DFT results

When the TiN/o-Hf0.5Zr0.5O2/TiN stack in short circuit ((001)-oriented Pca2_1 film, Ti-terminated (111) electrodes) (single-domain ordered alloy with 8 cation layers, abrupt contacts to rock-salt TiN strained to the film's lattice, zero of polarization at cubic fluorite, polarized toward the top contact, where 1/6 O is added per outermost cation) is calculated with PBEsol on r2SCAN+rVV10 geometries (remark: not checked against measurements; the reference film became distorted at an interface; includes any change in the interface's reconstruction), the uncorrected oxygen incorporation energy at the stoichiometric interface with respect to O2 at 0 K is -5.16 eV per O added. When a shorted capacitor of polar (Pca21) Hf0.5Zr0.5O2 (111) between Ru(0001) electrodes (6 cation planes thick, ordered alloy, hcp Ru strained to fit the film, abrupt single-domain model, polarization counted from cubic fluorite, with 1/2 O added for each outermost cation at its top interface, polarized away from the top interface) is calculated with LDA on r2SCAN+rVV10 geometries (remark: not checked against measurements; includes any change in the interface's reconstruction), the uncorrected oxygen incorporation energy at the stoichiometric interface with respect to O2 at 0 K is -2.71 eV per O added.